{"compound": "W2B", "space_group": "I4/mcm, tetragonal", "system": "+4.5% [100] uniaxial strain, lateral dimensions fixed", "method": "PET-OMAD-S (machine-learned potential)", "remark": "without LO-TO splitting", "top zone-centre optical mode [cm⁻¹]": 525}
{"compound": "ordered Mg0.5Cd1.5PbO4", "space_group": "R-3m, rhombohedral", "system": "same cell size and shape as MgCd3Sn2O8", "method": "TASK", "computed minimum direct band gap [eV]": 0.564}
{"compound": "ZnTiTeO6", "space_group": "P312, trigonal", "method": "LDA", "effective mass of electrons [m_0]": 0.45}
{"compound": "Ta3Li2", "space_group": "I4/mmm, tetragonal", "method": "BEEF-vdW", "N(E) within ~0.4 eV of EF [states/eV per atom]": 0.756}